Computed values

HSE06 predicts that Zn on the Sr site in cubic strontium titanium oxide (Pm3̄m) (remark: the carriers may be the host's own; a charge may not be stable; the host's gap is unsure) has a (2+/0) CTL above the VBM of 0.82 eV and a (2+/0) CTL below the CBM of 2.51 eV.
r²SCAN+rVV10 predicts that wurtzite AlN with In on 33.3% of the cation sites ((0001) film at -3% biaxial strain, one quasi-random Al32In16N48 cell, lowest unconstrained path found for polarization reversal in 48 formula units) has a volume per cation site at the transition state of 23.57 Å³, a c/a (TS) of 1.751 and a calculated VBM–CBM gap (at the transition state) of 2.0 eV.
PBE0-D3(BJ)//ωB97X-D3(BJ) predicts that the gas-phase dissociation InMe2(CH2SiMe3) → InMe2 + CH2SiMe3 (remark: not checked against measurements) has a 0 K bond dissociation energy of 2.66 eV.
r2SCAN gives migration of the N interstitial in wolfram (Im3̄m) (remark: this method missed its lab check on diffusivities) an activation barrier for 3D migration neglecting zero-point vibrational energy of 0.85 eV and a ZPE-corrected migration barrier for 3D diffusion of 0.83 eV.
r²SCAN ΔSCF on r²SCAN+rVV10 geometries predicts that an N atom (in C6H15NSi; bonded to 2 C and Si, and to Ta of the surface) of reacted SiH3(NiPr2) (split into C6H16NSi (on N and Ta) and H (on Ta)) on bare, distorted (100) surface of cubic TaN (adsorbed at a surface density of 0.65 × 10¹⁴ per cm²) (remark: its lab check passed, but had no case like this; the thin slab distorts; the surface is metastable, as it has a lower form; the slab is probably too thin, so it may be 0.4 eV off; other products may be lower) has a binding energy of the N 1s photoemission line (zero at the Fermi level, calibrated using one measured line) of 399.10 eV, a binding energy offset of the nitrogen 1s photoemission peak from the substrate's own peak of 0.68 eV, a N 1s BE shift from the substrate line (initial-state part only) of -0.48 eV and a core-hole screening contribution to the N 1s BE shift relative to the substrate signal of 1.16 eV.
HSE06 on r²SCAN geometries predicts that an O atom (bonded to 1 In and 3 Zn; 2.89 Å from the defect) at an O vacancy (charge +2; the missing O was bonded to 1 In, 1 Ga and 2 Zn; nearest metals In at 2.2 Å, Zn at 2.6 Å, Zn at 2.8 Å, Ga at 2.9 Å and Zn at 3.0 Å) in amorphous 5:1:6 indium-gallium-zinc oxide (remark: such values missed their lab check; a learned potential made the glass; the structure isn't a minimum in HSE06) has a ¹⁷O quadrupole coupling constant (C_Q) of -1.92 MHz.
r²SCAN-D4//ωB97X-D3(BJ) gives gaseous GeCl⁻ (triplet, anion of: chlorogermylidyne radical) (remark: the singlet is spin-contaminated, so the true gap is probably about twice this) an E(singlet) − E(triplet) of 0.21 eV.
HSE06 (relaxed in HSE06) predicts that an interstitial O2 molecule in amorphous In-Ga-Zn oxide (In:Ga:Zn = 1:2:1) (at a site beside a void where it rests at charge 0 as a triplet O2 molecule, with O bonded to no metal, and O bonded to Zn at 2.32 Å, Fermi level at the conduction band minimum, against O2 gas) (remark: a learned potential made the glass; not checked against measurements, and a related check on crystals missed; without dispersion; one site in one model) has a formation energy in charge state 0 of 1.62 eV, a formation energy in charge state -1 of 0.60 eV and a formation energy in charge state -2 of 0.01 eV.
PBEsol gives the band of the antisymmetric Si-Cl stretch of Cl bonded to Si (one mode per cell) at the reacting site after the step SiH2Cl2(g) → SiHCl2* + H* (at two bonded surface atoms (bare Ge and bare Ge)) on Si(110) surface with all other sites capped by H (supercell cross-section 1.3 nm²) (remark: not checked against measurements; the product may have lower forms; rough, from few k-points) an IR band intensity per simulation cell (sum over both field directions parallel to the surface) of 150 km/mol.
r²SCAN+rVV10 predicts that hexafluorobutadiene adsorbed on bare anatase TiO2(101) (coverage 0.86 per nm², intact) (remark: at best metastable, as a reacted form is lower in r2SCAN+rVV10) has an adsorption-induced deformation energy of the surface of 0.05 eV, an E_def(adsorbate) of 0.13 eV, an E_int between the deformed adsorbate and surface of -1.04 eV and a change in nonlocal dispersion energy on adsorption of -0.40 eV.
transition-state theory on r²SCAN-D4//PBE0-D3(BJ) gives the gas-phase reaction V(NEt2)4 + NH3 → V(NH2)(NEt2)3 + HNEt2 (remark: not checked against measurements; the barrier from the reactants' complex may be much higher) a log10 of the pseudo-first-order rate coefficient (s⁻¹) at 200 °C under 100 Pa of the co-reactant of -6.8, a log10 of the pseudo-first-order rate coefficient (s⁻¹) at 300 °C under 100 Pa of the co-reactant of -5.3 and a log10 of the pseudo-first-order rate coefficient (s⁻¹) at 400 °C under 100 Pa of the co-reactant of -4.3.
optB86b-vdW on r²SCAN geometries gives an interstitial Ta atom in tungsten silicide (I4/mmm) (remark: not checked against measurements; may not be converged with the cell's size; it pushes an atom of W off its site) a dissolution energy of Ta, referenced to bulk Ta of 7.58 eV.
HSE06 (partly with r²SCAN force constants) + T-matrix and Boltzmann transport predicts that Si on the Ga site in α-gallia (charge state +1, free-carrier scattering neglected, defect concentration 1 × 10²⁰ cm⁻³) (remark: the same calculation in r2SCAN missed its lab check on dopants that give free carriers; the defect's scattering is probably a little low) has a lattice thermal conductivity perpendicular to the c axis at 300 K of 13.4 W/m-K and a phonon thermal conductivity parallel to the c-axis at T = 300 K of 14.7 W/m-K.
r2SCAN gives an In atom (bonded to 6 O; 2.35 Å from the defect) at an O vacancy holding one H (charge +1; as H on metal; the missing O was bonded to 3 In and 1 Zn; nearest metals Zn at 1.9 Å, In at 2.2 Å, In at 2.3 Å, In at 2.7 Å and Zn at 3.6 Å) in amorphous 1:1:2 indium-gallium-zinc oxide (remark: not checked against measurements; a learned potential made the glass; includes a lasting rearrangement of the glass; without the cell's charged background, about 0.2 eV higher per unit of positive charge; with the core hole its sign may differ) an initial-state In 1s core-level binding energy shift relative to the In average in the defect-free film of 0.32 eV and an initial-state contribution to the In 1s binding energy shift, referenced to the same atom with no defect present of 0.08 eV.
r²SCAN+rVV10 gives the reaction Si-N + H2S → Si-SH + H-N of one molecule with one Si-N bond in a-SiCN:H (39 at.% H, Si₃₆N₂₂C₂₈H₅₄) (at one 1.75 Å bond picked as typical, with the attacked Si bonded to 1 N and 3 C, and the leaving N to 3 Si at angles of 119° and 143° to the bond, with the molecule beside it, before it reacts) (remark: the glass is a bond-switching model) a distance between the attacked Si and the leaving N of 1.75 Å, a Si–S distance (attacked atom to the molecule's S) of 4.37 Å, a distance of the transferred hydrogen atom from the molecule's sulfur atom of 1.36 Å and a distance d(N–H) between the leaving and transferred atoms of 4.83 Å.
r²SCAN+rVV10 predicts that the band of the symmetric N-H stretch of weakly hydrogen-bonded NH2 bonded to Si (one mode per cell) at the reacting site before the step N-H* + SiMe3(NMe2) → N-SiMe3* + HNMe2 on alpha-cristobalite SiO₂ (101) surface carrying 4.9 × 10¹⁴ NH₂/cm² (supercell cross-section 1.6 nm²) (remark: not checked against measurements; one of several forms of this termination) has an infrared band strength per cell for out-of-plane polarisation of 1.0 km/mol.
r²SCAN + a Boltzmann size-effect model gives B2 PdAl (Pm-3m) ((111) top surface, current along [10-1], single crystal with fully diffuse surfaces) (remark: not checked against measurements; its bulk resistivity comes from a calculation that missed its lab check) a ρ(295 K) of a square wire, w = h = 5 nm of 25.4 μΩ·cm, a ρ(295 K) of a square wire, w = h = 10 nm of 16.4 μΩ·cm and a ρ(295 K) of a square wire, w = h = 20 nm of 11.8 μΩ·cm.
a mean-field microkinetic model on rev-vdW-DF2 (worse than guessing on published processes) predicts that thermal ALD of PtSi on Si-terminated PtSi(011) (axes b < a < c) from Pt(CH3)2(cod), then SiH2Cl2 (doses: 10 Pa for 2 s then 100 Pa for 10 s, with 5 s purges, cod: 1,5-cyclooctadiene) (remark: this model missed its lab check; growth from the precursor alone may be false; the model has no sink for the precursor's carbon, so any that stays limits growth; some by-products' volatility is assumed; saturation is unsure, as dense layers rebuild the surface; no growth of PtSi, with solid SiC favoured; that may be false, as this functional puts deposition too far uphill; not yet steady) has a net GPC (Pt, 100 °C) of 0.00 atoms/nm² and a net GPC (Si, 100 °C) of 0.00 atoms/nm².
HSE06 on r²SCAN geometries gives an O atom (bonded to 1 In, 1 Ga and 2 Zn; 3.35 Å from the defect) at an O vacancy (charge 0; the missing O was bonded to 2 In and 1 Zn; nearest metals In at 1.8 Å, Zn at 2.2 Å, In at 2.5 Å, Ga at 3.3 Å and In at 3.6 Å) in underdense amorphous InGaZnO₄ of density 4.75 g/cm³ (remark: such values missed their lab check; a learned potential made the glass; includes a lasting rearrangement of the glass) a ¹⁷O quadrupole coupling constant (C_Q) of 2.17 MHz.
optB88-vdW//rev-vdW-DF2 predicts that HCl(ads) on CO-precovered Rh(111) with a CO areal density of 7.9 × 10^14 cm⁻² (cell cross-section 1.01 nm^2) (remark: the same calculation in rev-vdW-DF2 missed its lab check on clean surfaces) has a ΔE_ads (negative for stable adsorption) of -0.32 eV and a change in E_ads with respect to the pristine surface (positive = less strongly bound) of 0.02 eV.
ωB97M(2)//PBE0-D3(BJ) gives the gas-phase reaction SnH3F → SnH3 + F a BDE at 298 K of 490.8 kJ/mol.
ωB97X-D3(BJ) gives gaseous SiCl3(OCH2CF3)⁺ (doublet, cation of: trichloro(2,2,2-trifluoroethoxy)silane) a highest Hirshfeld atomic spin density on any Cl atom of 0.01 and a Hirshfeld spin population on the 2,2,2-trifluoroethoxo ligand of 0.96.
rev-vdW-DF2 gives surface-bound AlCl₂F on aluminum-terminated Al₃Ta(110) a shortest Al-Ta distance (adsorbate Al, surface Ta) of 2.73 Å, a nearest-neighbor distance from adsorbate Al to surface Al of 2.80 Å, a shortest Cl-Al distance (adsorbate Cl, surface Al) of 2.45 Å, a shortest F-Al distance (adsorbate F, surface Al) of 1.89 Å, a longest Al-Cl bond length in the adsorbate of 2.30 Å and an intramolecular Al–F bond length of the adsorbed species of 1.85 Å.
ωB97M-V//ωB97X-D3(BJ) gives the gas-phase dissociative electron attachment e⁻ + ZrCl2(NEtMe) → ZrCl(NEtMe) + Cl⁻ (remark: not checked against measurements; a ground state's spin is unsure) a reaction threshold energy from thermochemistry at 0 K of 1.87 eV.